Computed values

crystal; space group; measured; functional; result
cobalt monoboride; Pnma, no. 62; density = 7.25 g/cm³ (291 K); r2SCAN; "density 7.67 g/cm³; energy above competing phases -128 meV/atom; cohesive energy 5.75 eV/atom; states at Fermi level 0.11 per eV per atom"
GdBiFe2O6; Pmn2_1, no. 31; -; r2SCAN; "density 8.13 g/cm³; cohesive energy 5.37 eV/atom"
Pd5Cu2In2; Cmmm, no. 65; -; r2SCAN; "density 10.79 g/cm³; cohesive energy 4.07 eV/atom; states at Fermi level 0.256 per eV per atom"
HfZrCl8; C2; -; r2SCAN+rVV10; "density 3.62 g/cm³; energy above competing phases 33 meV/atom; cohesive energy 4.45 eV/atom"
YMgAgPo3; R3m, no. 160; -; r2SCAN; "density 6.65 g/cm³; energy above competing phases 50 meV/atom; cohesive energy 3.33 eV/atom"
aluminum arsenate; I-4, no. 82; AlAsO4 (trigonal, P3121): density = 3.359 g/cm³; r2SCAN; "density 2.82 g/cm³; energy above competing phases 13 meV/atom; cohesive energy 5.13 eV/atom"
bismuth antimonide; P6_3mc, no. 186; BiSb (R-3m): density = 8.392 g/cm³ (284.15 K, specific gravity of Bi-Sb alloy); r2SCAN+rVV10; "density 6.27 g/cm³; energy above competing phases 157 meV/atom; cohesive energy 2.51 eV/atom"
YCuO2; P6_3/mmc, no. 194; -; r2SCAN+U; "density 4.99 g/cm³; energy above competing phases 16 meV/atom"
HgAl2SiSb4; I-4, no. 82; -; r2SCAN; "density 5.35 g/cm³; energy above competing phases 81 meV/atom; cohesive energy 2.87 eV/atom"
Hf(TeO3)2; R-3, no. 148; -; r2SCAN+rVV10; "density 5.39 g/cm³; energy above competing phases 116 meV/atom; cohesive energy 5.13 eV/atom"
SmAcBe2O5; C2, no. 5; -; r2SCAN; "density 7.66 g/cm³; energy above competing phases 26 meV/atom"
Hf2ON2; P-3c1; -; r2SCAN; "density 10.60 g/cm³; energy above competing phases 90 meV/atom; cohesive energy 7.41 eV/atom"